According to DFT-PBEsol, the (110) Nb1 Ru2 V1 surface (P4/mmm) (thickness t = 6.2 Å) has a N(E) within ~0.2 eV of E$_F$ of 0.991 states/eV per atom.
According to DFT (LDA), Fe1 Ta1 Te2 (P3m1) has a N(E) within ~0.2 eV of E$_F$ of 0.722 states/eV per atom, a ⟨v$_F$⟩ of 1.804 10⁵ m/s, a spin polarisation in the vicinity of the Fermi level of -30.87 % and a maximum spin magnetic moment on a single atom of 0.410 Bohr magnetons.
At the DFT-HSE06 level, Co2 Sb3 (R-3c) shows a N(E) within ~0.2 eV of E$_F$ of 0.490 states/eV per atom.
At the DFT (LDA) level, the (100) Al1 Zn1 Zr2 surface (I4/mmm) (thickness t = 10.7 Å) shows a N(E) within ~0.2 eV of E$_F$ of 0.996 states/eV per atom.
According to DFT-PBEsol, the (101) Cu1 Sn4 Ti1 surface (P4/mcc) (thickness t = 8.4 Å) has a N(E) within ~0.2 eV of E$_F$ of 0.774 states/eV per atom.
According to DFT-r2SCAN, a (100) film of SrCo2Ga2 (about 10 Å thick, with Cd for the outermost Ga) (remark: doubtful) has a N(E) within ~0.2 eV of E$_F$ of 0.544 states/eV per atom, a spin polarisation in the vicinity of the Fermi level of -2.74 % and a maximum spin magnetic moment on a single atom of 1.864 Bohr magnetons.
At the DFT (LDA) level, the (010) As3 Cu1 Ge2 surface (Imm2) (thickness t = 17.7 Å) shows a N(E) within ~0.2 eV of E$_F$ of 0.188 states/eV per atom.
At the DFT-HSE06 level, the (001) surface of NbSn2 (I4/mmm) (18.5 Å film) shows a N(E) within ~0.2 eV of E$_F$ of 0.373 states/eV per atom.
At the BEEF-vdW level, the (110) Ga1 Hf2 Nb1 surface (P4/mmm) (thickness t = 12.1 Å) shows a N(E) within ~0.2 eV of E$_F$ of 1.157 states/eV per atom.
According to DFT-HSE06, the (11-20) Al4 Co1 Ir1 Rh2 surface (R-3m) (thickness t = 6.2 Å) (remark: doubtful) has a N(E) within ~0.2 eV of E$_F$ of 0.224 states/eV per atom and a spin polarisation in the vicinity of the Fermi level of -7.21 %.
According to HISS+SOC, Cu1 Hf1 Pd2 (I4/mmm) has a N(E) within ~0.2 eV of E$_F$ of 0.304 states/eV per atom and a ⟨v$_F$⟩ of 6.645 10⁵ m/s.
According to DFT (LDA), Ge1 Mn2 Ta1 (Fm-3m) has a N(E) within ~0.2 eV of E$_F$ of 0.933 states/eV per atom, a ⟨v$_F$⟩ of 1.877 10⁵ m/s, a spin polarisation in the vicinity of the Fermi level of -64.07 % and a maximum spin magnetic moment on a single atom of 0.560 Bohr magnetons.
At the PBEsol+SOC level, MgEr2 (I4/mmm) shows a N(E) within ~0.2 eV of E$_F$ of 4.857 states/eV per atom, a maximum spin magnetic moment on a single atom of 2.239 Bohr magnetons and a largest magnitude of the atomic orbital moment μ$_L$ of 3.238 Bohr magnetons.
At the v2-sregTM level, the (100) Mg1 Sc2 Sn2 surface (P4/mbm) (thickness t = 3.7 Å) shows a N(E) within ~0.2 eV of E$_F$ of 1.316 states/eV per atom.
According to DFT-r2SCAN, the (11-20) surface of Zn3Al (R-3m) (7.0 Å film) has a N(E) within ~0.2 eV of E$_F$ of 0.376 states/eV per atom.
According to DFT-r2SCAN, the (100) Ag1 Al1 Cu1 surface (P2$_1$/m) (thickness t = 8.2 Å) has a N(E) within ~0.2 eV of E$_F$ of 0.298 states/eV per atom.
At the HSE12s level, a slab model of the (11-20) surface of As1 Pd2 Te1 (t ≈ 8 Å, outermost Te atoms replaced with S) (remark: doubtful) shows a N(E) within ~0.2 eV of E$_F$ of 0.322 states/eV per atom.
At the DFT-PBEsol level, the (100) Cu1 In1 Ni2 surface (I4/mmm) (thickness t = 5.8 Å) shows a N(E) within ~0.2 eV of E$_F$ of 0.539 states/eV per atom.
According to DFT-PBEsol, the (10-10) surface of Li3SmBi2 (P-3m1) (8.1 Å film) has a N(E) within ~0.2 eV of E$_F$ of 1.844 states/eV per atom, a spin polarisation in the vicinity of the Fermi level of 80.40 % and a maximum spin magnetic moment on a single atom of 5.612 Bohr magnetons.
At the optB86b-vdW level, MgTiAu4 (P4/mmm) shows a N(E) within ~0.2 eV of E$_F$ of 0.762 states/eV per atom.
At the DFT-PBEsol level, the (001) surface of ZrRuIn (Cmcm) (11.0 Å film) shows a N(E) within ~0.2 eV of E$_F$ of 0.877 states/eV per atom.
According to DFT-PBEsol, the (100) La2 Mg1 Y1 surface (C2/m) (thickness t = 7.8 Å) has a N(E) within ~0.2 eV of E$_F$ of 1.393 states/eV per atom.
At the DFT-r2SCAN level, the (010) Ir2 Mn1 Te6 surface (C2/m) (thickness t = 5.9 Å) shows a N(E) within ~0.2 eV of E$_F$ of 0.364 states/eV per atom, a spin polarisation in the vicinity of the Fermi level of 16.90 % and a maximum spin magnetic moment on a single atom of 4.178 Bohr magnetons.
At the HSE12s level, the (110) Co2 Pt3 surface (I4/mmm) (thickness t = 5.7 Å) shows a N(E) within ~0.2 eV of E$_F$ of 0.366 states/eV per atom, a spin polarisation in the vicinity of the Fermi level of -38.54 % and a maximum spin magnetic moment on a single atom of 2.704 Bohr magnetons.
According to DFT-r2SCAN, the (11-20) surface of LaNi2Ga (R-3m) (12.4 Å film) has a N(E) within ~0.2 eV of E$_F$ of 0.655 states/eV per atom.
According to DFT (LDA), the (100) surface of Sr2NiO3Cl (P4/nmm) (5.7 Å film) has a N(E) within ~0.2 eV of E$_F$ of 0.359 states/eV per atom, a spin polarisation in the vicinity of the Fermi level of -25.28 % and a maximum spin magnetic moment on a single atom of 0.878 Bohr magnetons.
At the DFT-r2SCAN level, the (001) surface of TaPt2 (Pnma) (8.5 Å film) shows a N(E) within ~0.2 eV of E$_F$ of 0.458 states/eV per atom.
At the N12 level, the (10-10) Au3 Ca4 Rh1 surface (R-3m) (thickness t = 7.2 Å) (remark: doubtful) shows a N(E) within ~0.2 eV of E$_F$ of 0.353 states/eV per atom.
At the r²SCAN+rVV10 level, Ta4Mo3 (C2/m) shows a N(E) within ~0.2 eV of E$_F$ of 0.702 states/eV per atom.
At the MVS level, the (110) Ag1 Bi1 Mg1 surface (F-43m) (thickness t = 16.4 Å) shows a N(E) within ~0.2 eV of E$_F$ of 0.127 states/eV per atom.
At the r²SCAN+rVV10 level, Al1 Ni2 Sc1 (Fm-3m) shows a N(E) within ~0.2 eV of E$_F$ of 0.550 states/eV per atom and a ⟨v$_F$⟩ of 5.146 10⁵ m/s.
At the DFT-r2SCAN level, the (100) Al1 Co2 Ta2 surface (P4/mbm) (thickness t = 10.2 Å) shows a N(E) within ~0.2 eV of E$_F$ of 0.715 states/eV per atom.